- niobium phosphide (I4_1md), (100) plane strained biaxially by -4.5%, remaining dimensions unchanged: DFT (PBE) nearest-neighbor distance averaged over all atoms 2.464 angstrom, distance from niobium to the closest atom in its first coordination shell 2.453 angstrom, longest Nb–neighbour distance in the first coordination sphere 2.478 angstrom
- SeS2 (C2), +2% biaxial strain in the (010) plane, other dimensions held: PBE+D3(BJ) nearest-neighbor distance averaged over all atoms 2.150 angstrom, distance from selenium to the closest atom in its first coordination shell 2.281 angstrom, longest Se–neighbour distance in the first coordination sphere 2.420 angstrom
- vacancy-ordered double perovskite cesium hexachlorogermanate (Fm-3m), lattice parameters set to Cs2SnCl6 values: r2SCAN meta-GGA nearest-neighbor distance averaged over all atoms 2.628 angstrom, avg. NN distance at the Ge site (6 neighbors) 2.318 angstrom
- TaNbP2 (Pmm2), [010] axis strained by +2%, remaining dimensions unchanged: DFT (PBEsol) nearest-neighbor distance averaged over all atoms 2.528 angstrom, distance from niobium to the closest atom in its first coordination shell 2.525 angstrom, longest Nb–neighbour distance in the first coordination sphere 2.543 angstrom
- molybdenum ditelluride, 2D slab, in-plane strain: +3%, biaxial: DFT (PBE) nearest-neighbor distance averaged over all atoms 2.757 angstrom, separation of the outermost nuclei along the surface normal 3.541 angstrom, distance from molybdenum to the closest atom in its first coordination shell 2.757 angstrom, longest Mo–neighbour distance in the first coordination sphere 2.757 angstrom
- Cu2ZnSnO4 (P-3m1), (0001) plane strained biaxially by -1.5%, remaining dimensions unchanged: DFT (PBEsol) nearest-neighbor distance averaged over all atoms 1.884 angstrom, distance from zinc to the closest atom in its first coordination shell 2.084 angstrom, longest Zn–neighbour distance in the first coordination sphere 2.084 angstrom
- ZrSnSe4 (P2/m), on the lattice of TiSnSe4: PBE+D3(BJ) nearest-neighbor distance averaged over all atoms 2.671 angstrom, avg. NN distance at the Zr site (6 neighbors) 2.673 angstrom
- HfVNbS6 (P3m1), lattice parameters set to HfZrNbS6 values: PBE+D3(BJ) nearest-neighbor distance averaged over all atoms 2.484 angstrom, avg. NN distance at the V site (6 neighbors) 2.422 angstrom
- GaSb3SeTe5, 2D slab: DFT (PBEsol) nearest-neighbor distance averaged over all atoms 2.822 angstrom, separation of the outermost nuclei along the surface normal 7.486 angstrom, unit-cell parameter a 4.130 angstrom, unit cell dimension b 7.142 angstrom, avg. NN distance at the Ga site (6 neighbors) 2.918 angstrom
- tetragonal zirconia, strained +1.12% in shear between [110] and [001]: DFT (PBEsol) nearest-neighbor distance averaged over all atoms 2.073 angstrom, distance from oxygen to the closest atom in its first coordination shell 2.073 angstrom, longest O–neighbour distance in the first coordination sphere 2.075 angstrom
- cubic strontium titanate, (001) plane strained biaxially by +1.5%, remaining dimensions unchanged: DFT (PBEsol) nearest-neighbor distance averaged over all atoms 2.125 angstrom, distance from titanium to the closest atom in its first coordination shell 1.948 angstrom, longest Ti–neighbour distance in the first coordination sphere 1.977 angstrom
- Mg4H7F (Amm2), [010] axis strained by -1.5%, remaining dimensions unchanged: DFT (PBEsol) nearest-neighbor distance averaged over all atoms 1.917 angstrom, distance from hydrogen to the closest atom in its first coordination shell 1.902 angstrom, longest H–neighbour distance in the first coordination sphere 1.963 angstrom
- CdZn3S3Se (P3m1), (0001) plane strained biaxially by +4.5%, remaining dimensions unchanged: DFT (PBEsol) nearest-neighbor distance averaged over all atoms 2.419 angstrom, distance from sulfur to the closest atom in its first coordination shell 2.352 angstrom, longest S–neighbour distance in the first coordination sphere 2.567 angstrom
- BaBiO2Cl (Cmcm), lattice parameters set to PbBiO2Cl values: DFT-LDA nearest-neighbor distance averaged over all atoms 2.418 angstrom, avg. NN distance at the Ba site (4 neighbors) 2.522 angstrom
- CrZrHfN3 (I4mm), lattice parameters set to CrTiHfN3 values: DFT (PBEsol) nearest-neighbor distance averaged over all atoms 2.063 angstrom, avg. NN distance at the Zr site (6 neighbors) 2.163 angstrom
- NiAuIn2 (P2/m), (100) plane strained biaxially by +1.5%, remaining dimensions unchanged: DFT (PBEsol) nearest-neighbor distance averaged over all atoms 2.685 angstrom, distance from indium to the closest atom in its first coordination shell 2.652 angstrom, longest In–neighbour distance in the first coordination sphere 2.982 angstrom
- Ca2ZrHfO6 (Fm-3m), lattice parameters set to Sr2ZrHfO6 values: r2SCAN meta-GGA nearest-neighbor distance averaged over all atoms 2.228 angstrom, avg. NN distance at the Ca site (12 neighbors) 2.919 angstrom
- CdCu3O4, 2D slab: DFT (PBEsol) nearest-neighbor distance averaged over all atoms 1.932 angstrom, separation of the outermost nuclei along the surface normal 1.072 angstrom, unit-cell parameter a 3.907 angstrom, unit cell dimension b 7.812 angstrom, avg. NN distance at the Cu site (4 neighbors) 1.945 angstrom
- MnFeAlSb (P2_1), [001] axis strained by +3%, remaining dimensions unchanged: DFT (PBE) nearest-neighbor distance averaged over all atoms 2.518 angstrom, distance from aluminum to the closest atom in its first coordination shell 2.467 angstrom, longest Al–neighbour distance in the first coordination sphere 3.172 angstrom
- 4H-Ag (P63/mmc), +2.25% shear strain between [1-100] and [0001]: DFT (PBE) nearest-neighbor distance averaged over all atoms 2.919 angstrom, distance from silver to the closest atom in its first coordination shell 2.919 angstrom, longest Ag–neighbour distance in the first coordination sphere 2.982 angstrom
- barium stannate (Pm-3m), lattice parameters set to BaFeO3 values: r2SCAN meta-GGA nearest-neighbor distance averaged over all atoms 2.134 angstrom, avg. NN distance at the Sn site (6 neighbors) 1.971 angstrom
- Pd2RuIrGe2 (P-6m2), lattice parameters set to Pd2RuNiGe2 values: DFT (PBEsol) nearest-neighbor distance averaged over all atoms 2.502 angstrom, avg. NN distance at the Ir site (11 neighbors) 2.662 angstrom
- copper aluminum oxide (R3m), lattice parameters set to CuGaO2 values: DFT (PBE) nearest-neighbor distance averaged over all atoms 1.868 angstrom, avg. NN distance at the Al site (4 neighbors) 1.907 angstrom
- InB2N3, 2D slab, +3% in-plane uniaxial strain perpendicular to the shortest lattice vector: DFT-LDA nearest-neighbor distance averaged over all atoms 1.559 angstrom, separation of the outermost nuclei along the surface normal 0.000 angstrom, distance from indium to the closest atom in its first coordination shell 2.017 angstrom, longest In–neighbour distance in the first coordination sphere 2.022 angstrom, in-plane lateral strain -1.213 %
- PbGe7 (P3m1), +2% uniaxial strain along [0001], other dimensions held: DFT (PBE) nearest-neighbor distance averaged over all atoms 2.557 angstrom, distance from lead to the closest atom in its first coordination shell 2.692 angstrom, longest Pb–neighbour distance in the first coordination sphere 2.800 angstrom
- TiHfCN (P4/mmm), +2% biaxial strain in the (001) plane, other dimensions held: DFT (PBEsol) nearest-neighbor distance averaged over all atoms 2.228 angstrom, distance from carbon to the closest atom in its first coordination shell 2.228 angstrom, longest C–neighbour distance in the first coordination sphere 2.241 angstrom
- PtCo3GeSi3 (Pm), (001) plane strained biaxially by +2.4%, remaining dimensions unchanged: DFT (PBE) nearest-neighbor distance averaged over all atoms 2.344 angstrom, distance from germanium to the closest atom in its first coordination shell 2.388 angstrom, longest Ge–neighbour distance in the first coordination sphere 2.870 angstrom
- TiRu (Pm-3m), lattice parameters set to ScRu values: DFT (PBE) nearest-neighbor distance averaged over all atoms 2.780 angstrom, avg. NN distance at the Ti site (8 neighbors) 2.780 angstrom
- YScGaN3 (P3m1), lattice parameters set to YScInN3 values: DFT-LDA nearest-neighbor distance averaged over all atoms 2.283 angstrom, avg. NN distance at the Ga site (6 neighbors) 2.254 angstrom
- Al6Se7 (P21/m), on the lattice of In6Se7: DFT (PBEsol) nearest-neighbor distance averaged over all atoms 2.511 angstrom, Al-site bond distance averaged over the first neighbor shell 2.837 angstrom
- Cr4MnFeB4 (P4/m), lattice parameters set to Mo4MnFeB4 values: DFT (PBEsol) nearest-neighbor distance averaged over all atoms 2.122 angstrom, avg. NN distance at the Cr site (6 neighbors) 2.310 angstrom
- In2NAs (P-4m2), on the lattice of In2NP: DFT (PBEsol) nearest-neighbor distance averaged over all atoms 2.282 angstrom, avg. NN distance at the As site (4 neighbors) 2.525 angstrom